DFT results

According to DFT-PBEsol, a (11-20) film of HgZnS2 (about 8 Å thick (on the ordered crystal's own axes), with Te for the outermost S) has an electron affinity of 3.98 eV.
According to DFT (LDA), the (10-10) facet of caesium hexafluoroplatinate(IV) (Cs2PtF6) [P-3m1] (10.7 Å film) has an electron affinity of 3.05 eV.
At the DFT-r2SCAN level, the (110) facet of HgZnSeTe [Pmn2_1] (7.7 Å film) shows an electron affinity of 4.09 eV.
At the DFT-HSE06 level, the (101) facet of Rb2TeO2F4 [I4/m] (20.4 Å film) shows an electron affinity of 2.18 eV.
According to DFT-r2SCAN, the (010) facet of Pb3SSe2 [C2/c] (19.2 Å film) has an electron affinity of 4.03 eV.
According to DFT-HSE06, the (11-20) facet of nickel(III) fluoride (NiF3) [R-3] (12.0 Å film) has an electron affinity of 8.97 eV.
According to DFT-HSE06, the (010) facet of AgZnGaSe3 [Cm] (4.0 Å film) has an electron affinity of 3.29 eV.
At the DFT-r2SCAN level, the (100) facet of In2BSb3 [I-4m2] (4.2 Å film) shows an electron affinity of 4.10 eV.
According to DFT-HSE06, the (100) facet of CdHg2S3 [I-4m2] (6.2 Å film) has an electron affinity of 4.23 eV.
According to vdW-DF3-opt2, an ultrathin sheet of Ge2SnF8 [C2/m] (1 layer) has an electron affinity of 3.78 eV.
According to HSEsol, an ultrathin sheet of Ge6SnTe8 [R-3] (1 layer) has an electron affinity of 4.97 eV.
According to vdW-DF2, the (100) facet of anti-K2NiF4-type K4OBr2 (7.7 Å film) has an electron affinity of 2.63 eV.
According to DFT-r2SCAN, the (010) facet of Pb5CdSe6 [C2/m] (6.4 Å film) has an electron affinity of 4.38 eV.
At the GAM level, the (110) facet of Cd2ZnSe3 [Cmc2_1] (12.3 Å film) shows an electron affinity of 4.18 eV.
According to DFT-r2SCAN, the (11-20) surface of KZnP [P-6m2] (6.0 Å film) has an electron affinity of 2.55 eV.
At the DFT-PBEsol level, the (010) surface of Sc2S2Te [Immm] (7.6 Å film) shows an electron affinity of 4.29 eV.